Computed values

DFT (r2SCAN) predicts that V_Sb⁰ (next to 4 Ga) in Ga₂AlSb₃ (space group #119) (referenced to the elemental phases, 30 atoms per supercell, biaxial ε∥ = -1% in (001)) (remark: doubtful: it includes the strain energy of another functional's geometry) has an energy of formation of 3.38 eV.
PET-OMat-S+D3(BJ) (machine-learned potential) gives ordered ZnSe₀.₅Te₀.₅(112̄0) (space group #160) (8.3 Å thick layer) a surface energy per unit area of 0.44 J/m^2.
DFT (PBE) predicts that V_O⁰ (next to 3 Al and 1 Cu) in Cu₂InAlO₄ (space group #164) (relative to the pure elements, supercell of 32 atoms) has an energy of formation of 5.09 eV.
PET-OMAD-S (machine-learned potential) gives fluorite-type scandium dihydride(110) (space group #225) (6.7 Å thick layer) a surface energy per unit area of 1.33 J/m^2.